TASK run on HfAu3 (space group Pmmn, No. 59), with b the longer of the a and b axes (remark: not checked against measurements) finished: ballistic conductance per area (across the (111) plane) = 0.523 ×10¹⁵ S/m², ballistic conductance per area (mean over all planes) = 0.539 ×10¹⁵ S/m²
DFT-HSE06 run on Pd2In (space group Pnma) (remark: not checked against measurements) finished: ballistic conductance per area (across the (001) plane) = 0.661 ×10¹⁵ S/m², ballistic conductance per area (across the (100) plane) = 0.435 ×10¹⁵ S/m², ballistic conductance per area (across the (010) plane) = 0.592 ×10¹⁵ S/m², ballistic conductance per area (across the (110) plane) = 0.547 ×10¹⁵ S/m², ballistic conductance per area (across the (101) plane) = 0.494 ×10¹⁵ S/m², ballistic conductance per area (across the (011) plane) = 0.648 ×10¹⁵ S/m²